DFT results

| Compound | Space group | System | Method | Remark | Result |
|---|---|---|---|---|---|
| TlCaAsO4·6H2O | Pmn21 | - | DD-r2SCANH with spin-orbit coupling | - | calculated band gap Eg 7.7 eV |
| Sr4Fe4O11 | Cmmm | - | r2SCAN meta-GGA | - | bulk modulus B 150 GPa |
| Ti5Nb3 | P4/mmm | - | GGA-PBEsol | - | ρ 6.40 g/cc; decomposition energy (negative if stable) 75 meV atom⁻¹; N(EF) 1.71 per eV per atom |
| Zn4Se3S | I-42m | temperature: 300 | Boltzmann equation in r2SCAN+rVV10 | - | lattice thermal conductivity (κxx + κyy + κzz)/3 at 300 K (r2SCAN, BTE) 17.51 W/m·K; smallest eigenvalue of the κL tensor at 300 K (r2SCAN-BTE) 17.10 W/m·K; r2SCAN Boltzmann-transport lattice thermal conductivity anisotropy (highest/lowest direction) at 300 K 1.07; mean phonon Γ/ω at 300 K (r2SCAN BTE) 1.24 %; off-diagonal share of the lattice thermal conductivity at 300 K from r2SCAN Boltzmann transport 1.14 % |
| Ta2Te9 | P-1 | - | r2SCAN+rVV10 | with spin-orbit coupling | decomposition energy (negative if stable) 31 meV atom⁻¹ |
| In2ZrF6 | P-3m1 | - | HSE06+D3 | - | mean atomic volume 21 Å³ per atom |
| SrBiSe2F | P4/nmm | - | r2SCAN+rVV10 | - | calculated band gap Eg 0.8 eV |
| Ti8C5 | R-3m | - | r2SCAN meta-GGA | - | r2SCAN resistivity of a square wire of width 8 nm at 300 K, including any spin-orbit correction 78.7 uOhm cm; electron Drude lifetime τD at T = 300 K from r2SCAN, with spin–orbit correction if any 30.5 fs; r2SCAN Ziman electron-phonon resistivity at 77 K, SOC-corrected where applicable 2.32 uOhm cm; bare plasma frequency from the r2SCAN functional, after any correction for spin-orbit effects 1.92 eV; r2SCAN phonon-limited temperature coefficient of resistivity α at 300 K with any correction for spin-orbit coupling 0.477 % per K; resistivity anisotropy ρ_max/ρ_min (r2SCAN, with any spin-orbit correction) 1.23 |